First-principles data

PBEsol + non-self-consistent spin-orbit coupling on rescaled r2SCAN geometries gives a free-standing 1.13 nm thick (11-20) film of MoP (space group P-6m2) (7 atomic layers) (remark: functionals differ widely on its moments) an electronic density of states at the Fermi energy, N(EF) of 0.724 states/(eV atom).
RPBE on rescaled r2SCAN geometries predicts that a freestanding 0.72 nm thick membrane with (0001) surface orientation, made of tantalum(III) nitride (space group #187) (5 atomic layers, both faces Ta-terminated, with 6.7 Cl atoms/nm² adsorbed in an ordered layer on the top face) (remark: a slightly lower magnetic state may exist) has a DOS at EF per conductor atom of 0.404 states/(eV atom).
PBEsol gives a random distribution of interstitial nitrogen in aluminium (space group #225) (2.9 per 100 lattice sites) an electronic density of states at the Fermi energy, N(EF) of 0.39 states/(eV atom).
r²SCAN gives a free-standing 0.94 nm diameter [111] nanowire of TiN (space group Fm-3m) (54 atoms per repeat, as Ti27N27) (remark: magnetic here, unlike the bulk, perhaps spuriously; functionals differ widely on its moments) an electronic density of states at the Fermi energy, N(EF) of 0.239 states/(eV atom).
PBEsol gives Si randomly substituted for Ir in iridium monosilicide (space group #62) (3.0 per 100 lattice sites, or 6% of the Ir sites) (remark: a cell changed shape, which a film might not allow) an electronic density of states at the Fermi energy, N(EF) of 0.26 states/(eV atom).
LDA on PBEsol geometries predicts that randomly placed interstitial O atoms in MoSi2 (space group I4/mmm) (5.8 per 100 lattice sites) has an electronic density of states at the Fermi energy, N(EF) of 0.11 states/(eV atom).
PBEsol + non-self-consistent spin-orbit coupling on rescaled r2SCAN geometries gives a free-standing 1.1 nm thick (111) film of Rh (space group Fm-3m) (5 atomic layers) (remark: functionals differ widely on its moments) an electronic density of states at the Fermi energy, N(EF) of 1.57 states/(eV atom).
LDA on PBEsol geometries predicts that a random distribution of interstitial oxygen in ruthenium monoaluminide (space group #221) (11.8 per 100 lattice sites) has an electronic density of states at the Fermi energy, N(EF) of 0.53 states/(eV atom).
r²SCAN gives a free-standing 1.15 nm thick (111) film of Ta (space group Im-3m) (12 atomic layers) (remark: magnetic here, unlike the bulk, perhaps spuriously; functionals differ widely on its moments) an electronic density of states at the Fermi energy, N(EF) of 0.867 states/(eV atom).
r²SCAN gives a freestanding 0.74 nm thick membrane with (111) surface orientation, made of nickel monoaluminide (space group #221) (9 atomic layers, both faces Al-terminated, with 7.1 N atoms/nm² adsorbed in an ordered layer on the top face) a DOS at EF per conductor atom of 0.765 states/(eV atom).
PBEsol on rescaled r2SCAN geometries gives an isolated [001] nanowire with a diameter of 0.59 nm, made of dimolybdenum nitride (space group #141) (18 atoms per repeat, as Mo12N6) a smeared DOS at EF (Fermi level inside the gap) of 0.0763 states/(eV atom).
PBEsol gives a random distribution of interstitial hydrogen in titanium disilicide (space group #70) (11.9 per 100 lattice sites) an electronic density of states at the Fermi energy, N(EF) of 0.21 states/(eV atom).